DFT results

gas-phase ion-pair dissociation e⁻ + TeCl4 → TeCl3⁺ + Cl⁻ + e⁻ / B2GP-PLYP-D3(BJ)//ωB97X-D3(BJ) (remark: not checked against measurements) / thermochemical threshold energy at 0 K: 6.71 eV